ωB97X-D3(BJ) run on gaseous Ru(dmbd)⁻, doublet, anion of: (2,3-dimethylbutadiene)ruthenium finished: Hirshfeld charge on the Ru atom = -0.31 e, Hirshfeld charge on the 2,3-dimethylbutadiene ligand = -0.68 e, Hirshfeld spin population on the Ru atom = 0.91, Hirshfeld spin population on the 2,3-dimethylbutadiene ligand = 0.09
ωB97X-D3(BJ) run on gaseous RuS3⁻, doublet, anion of: ruthenium trisulfide finished: Hirshfeld charge on the Ru atom = 0.16 e, least positive Hirshfeld charge on one S atom = -0.41 e, most positive Hirshfeld charge on one S atom = -0.35 e, Hirshfeld spin population on the Ru atom = 0.49, lowest Hirshfeld spin population on one S atom = -0.20, highest Hirshfeld spin population on one S atom = 0.36
ωB97X-D3(BJ) run on gaseous RuI4⁺, doublet, cation of: ruthenium tetraiodide finished: Hirshfeld charge on the Ru atom = 0.29 e, Hirshfeld charge on each I atom = 0.18 e, Hirshfeld spin population on the Ru atom = 0.58, Hirshfeld spin population on each I atom = 0.10
ωB97X-D3(BJ) run on gaseous RuOI2⁺, doublet, cation of: diiodooxoruthenium finished: Hirshfeld charge on the Ru atom = 0.55 e, Hirshfeld charge on the O atom = -0.08 e, Hirshfeld charge on each I atom = 0.27 e, Hirshfeld spin population on the Ru atom = 0.37, Hirshfeld spin population on the O atom = -0.12, Hirshfeld spin population on each I atom = 0.38
ωB97X-D3(BJ) run on gaseous RuHF2⁺, triplet, cation of: difluorohydridoruthenium finished: Hirshfeld charge on the Ru atom = 1.08 e, Hirshfeld charge on the H atom = 0.07 e, Hirshfeld charge on each F atom = -0.08 e, Hirshfeld spin population on the Ru atom = 1.66, Hirshfeld spin population on the H atom = 0.00, Hirshfeld spin population on each F atom = 0.17
ωB97X-D3(BJ) run on gaseous RuBr(CO)2, name: bromodicarbonylruthenium finished: Hirshfeld charge on the Ru atom = 0.38 e, Hirshfeld charge on the Br atom = -0.30 e, least positive Hirshfeld charge on one carbonyl ligand = -0.05 e, most positive Hirshfeld charge on one carbonyl ligand = -0.03 e, Hirshfeld spin population on the Ru atom = 0.99, Hirshfeld spin population on the Br atom = 0.01
ωB97X-D3(BJ) run on gaseous RuO2F⁻, singlet, anion of: fluorodioxoruthenium finished: Hirshfeld charge on the Ru atom = 0.35 e, Hirshfeld charge on each O atom = -0.47 e, Hirshfeld charge on the F atom = -0.42 e
ωB97X-D3(BJ) run on gaseous Ru(acac)2⁻, doublet, anion of: bis(acetylacetonato)ruthenium finished: Hirshfeld charge on the Ru atom = 0.14 e, Hirshfeld charge on each acetylacetonato ligand = -0.57 e, Hirshfeld spin population on the Ru atom = 1.00, Hirshfeld spin population on each acetylacetonato ligand = 0.00
ωB97X-D3(BJ) run on gaseous RuBr3⁺, triplet, cation of: ruthenium tribromide (remark: a ground state's spin is unsure) finished: Hirshfeld charge on the Ru atom = 0.54 e, Hirshfeld charge on each Br atom = 0.15 e, Hirshfeld spin population on the Ru atom = 1.43, Hirshfeld spin population on each Br atom = 0.19
ωB97X-D3(BJ) run on gaseous Ru(acac)(CO)⁺, singlet, cation of: (acetylacetonato)(carbonyl)ruthenium finished: Hirshfeld charge on the Ru atom = 0.71 e, Hirshfeld charge on the acetylacetonato ligand = 0.19 e, Hirshfeld charge on the carbonyl ligand = 0.10 e
ωB97X-D3(BJ) run on gaseous RuMeF⁺, quartet, cation of: fluoro(methyl)ruthenium finished: Hirshfeld charge on the Ru atom = 1.00 e, Hirshfeld charge on the methyl ligand = 0.16 e, Hirshfeld charge on the F atom = -0.16 e, Hirshfeld spin population on the Ru atom = 2.71, Hirshfeld spin population on the methyl ligand = 0.02, Hirshfeld spin population on the F atom = 0.27
ωB97X-D3(BJ) run on gaseous RuCl2(CO)⁻, doublet, anion of: carbonyldichlororuthenium finished: Hirshfeld charge on the Ru atom = 0.12 e, Hirshfeld charge on each Cl atom = -0.42 e, Hirshfeld charge on the carbonyl ligand = -0.28 e, Hirshfeld spin population on the Ru atom = 0.94, Hirshfeld spin population on each Cl atom = 0.06, Hirshfeld spin population on the carbonyl ligand = -0.05
ωB97X-D3(BJ) run on gaseous RuMeF3⁺, doublet, rearranged, cation of: trifluoro(methyl)ruthenium (remark: a ground state's spin is unsure; lacks the spin-orbit correction) finished: Hirshfeld charge on the Ru atom = 1.00 e, least positive Hirshfeld charge on one F atom = -0.17 e, most positive Hirshfeld charge on one F atom = -0.03 e, Hirshfeld spin population on the Ru atom = 0.76, lowest Hirshfeld spin population on one F atom = 0.02, highest Hirshfeld spin population on one F atom = 0.13
ωB97X-D3(BJ) run on gaseous RuOI2, name: diiodooxoruthenium (remark: a ground state's spin is unsure) finished: Hirshfeld charge on the Ru atom = 0.41 e, Hirshfeld charge on the O atom = -0.18 e, Hirshfeld charge on each I atom = -0.11 e
ωB97X-D3(BJ) run on gaseous Ru(OH), name: hydroxoruthenium finished: Hirshfeld charge on the Ru atom = 0.28 e, Hirshfeld charge on the hydroxo ligand = -0.28 e, Hirshfeld spin population on the Ru atom = 2.85, Hirshfeld spin population on the hydroxo ligand = 0.15
ωB97X-D3(BJ) run on gaseous Ru(Me-amd)(CO)2⁺, singlet, cation of: dicarbonyl(N,N'-dimethylacetamidinato)ruthenium (remark: a ground state's spin is unsure) finished: Hirshfeld charge on the Ru atom = 0.57 e, Hirshfeld charge on the N,N'-dimethylacetamidinato ligand = 0.25 e, least positive Hirshfeld charge on one carbonyl ligand = 0.08 e, most positive Hirshfeld charge on one carbonyl ligand = 0.10 e
ωB97X-D3(BJ) run on gaseous RuS, name: ruthenium monosulfide finished: Hirshfeld charge on the Ru atom = 0.32 e, Hirshfeld charge on the S atom = -0.32 e, Hirshfeld spin population on the Ru atom = 3.14, Hirshfeld spin population on the S atom = 0.86
ωB97X-D3(BJ) run on gaseous RuOCl⁻, quintet, anion of: chlorooxoruthenium finished: Hirshfeld charge on the Ru atom = 0.13 e, Hirshfeld charge on the O atom = -0.58 e, Hirshfeld charge on the Cl atom = -0.54 e, Hirshfeld spin population on the Ru atom = 3.24, Hirshfeld spin population on the O atom = 0.64, Hirshfeld spin population on the Cl atom = 0.12
ωB97X-D3(BJ) run on gaseous Ru(allyl)(CO)2⁻, singlet, anion of: (allyl)dicarbonylruthenium finished: Hirshfeld charge on the Ru atom = 0.04 e, Hirshfeld charge on the allyl ligand = -0.40 e, Hirshfeld charge on each carbonyl ligand = -0.32 e
ωB97X-D3(BJ) run on gaseous Ru(N2)⁺, quartet, cation of: (dinitrogen)ruthenium finished: Hirshfeld charge on the Ru atom = 0.83 e, Hirshfeld charge on the dinitrogen ligand = 0.17 e, Hirshfeld spin population on the Ru atom = 2.96, Hirshfeld spin population on the dinitrogen ligand = 0.04
ωB97X-D3(BJ) run on gaseous RuCp, name: (cyclopentadienyl)ruthenium finished: Hirshfeld charge on the Ru atom = 0.29 e, Hirshfeld charge on the cyclopentadienyl ligand = -0.29 e, Hirshfeld spin population on the Ru atom = 0.86, Hirshfeld spin population on the cyclopentadienyl ligand = 0.14
ωB97X-D3(BJ) run on gaseous RuBr(CO)4, name: bromotetracarbonylruthenium finished: Hirshfeld charge on the Ru atom = 0.26 e, Hirshfeld charge on the Br atom = -0.29 e, least positive Hirshfeld charge on one carbonyl ligand = -0.03 e, most positive Hirshfeld charge on one carbonyl ligand = 0.03 e, Hirshfeld spin population on the Ru atom = 0.61, Hirshfeld spin population on the Br atom = 0.09
ωB97X-D3(BJ) run on gaseous RuI⁻, quintet, anion of: ruthenium monoiodide finished: Hirshfeld charge on the Ru atom = -0.47 e, Hirshfeld charge on the I atom = -0.53 e, Hirshfeld spin population on the Ru atom = 3.81, Hirshfeld spin population on the I atom = 0.19
ωB97X-D3(BJ) run on gaseous RuCl4, name: ruthenium tetrachloride (remark: a ground state's spin is unsure) finished: Hirshfeld charge on the Ru atom = 0.51 e, Hirshfeld charge on each Cl atom = -0.13 e
ωB97X-D3(BJ) run on gaseous RuMe(CO)⁺, triplet, cation of: carbonyl(methyl)ruthenium finished: Hirshfeld charge on the Ru atom = 0.78 e, Hirshfeld charge on the methyl ligand = 0.09 e, Hirshfeld charge on the carbonyl ligand = 0.13 e, Hirshfeld spin population on the Ru atom = 1.94, Hirshfeld spin population on the methyl ligand = 0.06, Hirshfeld spin population on the carbonyl ligand = 0.00
ωB97X-D3(BJ) run on gaseous RuH(CO)2⁺, singlet, cation of: dicarbonylhydridoruthenium finished: Hirshfeld charge on the Ru atom = 0.69 e, Hirshfeld charge on the H atom = 0.01 e, Hirshfeld charge on each carbonyl ligand = 0.15 e
ωB97X-D3(BJ) run on gaseous Ru(EtCp)2, name: bis(ethylcyclopentadienyl)ruthenium finished: Hirshfeld charge on the Ru atom = 0.29 e, Hirshfeld charge on each ethylcyclopentadienyl ligand = -0.15 e
ωB97X-D3(BJ) run on gaseous RuH⁻, triplet, anion of: ruthenium monohydride finished: Hirshfeld charge on the Ru atom = -0.77 e, Hirshfeld charge on the H atom = -0.23 e, Hirshfeld spin population on the Ru atom = 2.01, Hirshfeld spin population on the H atom = -0.01
ωB97X-D3(BJ) run on gaseous RuI(CO)2⁻, singlet, anion of: dicarbonyliodoruthenium finished: Hirshfeld charge on the Ru atom = 0.00 e, Hirshfeld charge on the I atom = -0.45 e, Hirshfeld charge on each carbonyl ligand = -0.28 e
ωB97X-D3(BJ) run on gaseous Ru(CO)2(PH3)⁺, doublet, cation of: dicarbonyl(phosphine)ruthenium finished: Hirshfeld charge on the Ru atom = 0.46 e, least positive Hirshfeld charge on one carbonyl ligand = 0.06 e, most positive Hirshfeld charge on one carbonyl ligand = 0.12 e, Hirshfeld charge on the phosphine ligand = 0.37 e, Hirshfeld spin population on the Ru atom = 0.98, Hirshfeld spin population on each carbonyl ligand = 0.01
ωB97X-D3(BJ) run on gaseous RuO2F, name: fluorodioxoruthenium finished: Hirshfeld charge on the Ru atom = 0.78 e, Hirshfeld charge on each O atom = -0.26 e, Hirshfeld charge on the F atom = -0.26 e, Hirshfeld spin population on the Ru atom = 0.68, Hirshfeld spin population on each O atom = 0.11, Hirshfeld spin population on the F atom = 0.10
ωB97X-D3(BJ) run on gaseous Ru(acac)(CO)2⁻, singlet, anion of: (acetylacetonato)dicarbonylruthenium finished: Hirshfeld charge on the Ru atom = 0.08 e, Hirshfeld charge on the acetylacetonato ligand = -0.47 e, Hirshfeld charge on each carbonyl ligand = -0.31 e